Computed values

Within r2SCAN+rVV10//rev-vdW-DF2, CHCNH2_ads on cobalt (0001) (remark: the same calculation in rev-vdW-DF2 missed its lab check on binding energies) is found to have a ΔG of adsorption at 200 °C and a pressure of 10 Pa, harmonic adsorbate model of -1.96 eV, a ΔG of adsorption at 300 °C and a pressure of 10 Pa, harmonic adsorbate model of -1.69 eV and a ΔG of adsorption at 400 °C and a pressure of 10 Pa, harmonic adsorbate model of -1.43 eV.